r²SCAN+rVV10 gives an isolated slab with 6 metal-atom layers built from bulk antipolar Pbca HfO₂ in the (010) orientation (indices for (a, b, c) = (10.0, 5.2, 5.0) Å, 2 H₂O(ads) per 50 Å² on each side) (remark: not checked against measurements; sensitive to the arrangement of H; the k-mesh can miss a band edge) an ionisation energy (mean of both faces) of 7.08 eV, an electron affinity (mean of both faces) of 2.28 eV and a calculated band gap (counting any surface states) of 4.79 eV.
HSE06 on r²SCAN+rVV10 geometries predicts that an unsupported (110) nanosheet comprising 6 cationic layers of t-ZrO₂ (P42/nmc) (indices for (a, b, c) = (3.6, 3.6, 5.2) Å, 1 H₂O(ads) per 26 Å² on each side) (remark: this method missed its lab check; it may have no barrier to the lower form; sensitive to the arrangement of H; only metastable; the k-mesh can miss a band edge) has an ionisation energy (from the bulk band edge, face with the higher vacuum level) of 7.93 eV and an ionisation energy (from the bulk band edge, face with the lower vacuum level) of 7.84 eV.
r²SCAN+rVV10 predicts that an isolated slab with 6 metal-atom layers built from bulk P21/c Hf₀.₅Zr₀.₅O₂ in the (100) orientation (Hf/Zr in alternate layers, double-sided adsorption, 2 HF per side, cell area 27 Å²) (remark: not checked against measurements; sensitive to the arrangement of H; the k-mesh can miss a band edge) has an ionisation energy (mean of both faces) of 7.95 eV, an electron affinity (mean of both faces) of 3.52 eV and a calculated band gap (counting any surface states) of 4.43 eV.
one-shot HSE06 on r²SCAN+rVV10 orbitals and geometries predicts that a free-standing (210) film of 2 cation layers cut from brookite (Pbca) TiO2 (indexed on a 9.2 × 5.4 × 5.1 Å cell, bare) (remark: not checked against measurements; the k-mesh can miss a band edge) has an ionisation energy (mean of both faces) of 8.55 eV.
one-shot HSE06 on r²SCAN+rVV10 orbitals and geometries gives a free-standing (11-20) film of 6 cation layers cut from α (corundum, R-3c) Al2O3 (indexed on a 4.8 × 4.8 × 13.0 Å cell, with 2 H2O taken up on each face per 36 Å² cell) (remark: not checked against measurements; sensitive to the arrangement of H; the k-mesh can miss a band edge) an ionisation energy (mean of both faces) of 7.17 eV, an electron affinity (mean of both faces) of 0.84 eV and a calculated band gap (counting any surface states) of 6.33 eV.
r²SCAN+rVV10 predicts that an unsupported (111) thin film of fluorite-structured CeO₂ (Fm-3m) with 3 cation layers (without adsorbed species) (remark: the same calculation in HSE06 missed its lab check; the k-mesh can miss a band edge) has an ionisation energy (from the bulk band edge, mean of both faces) of 6.66 eV.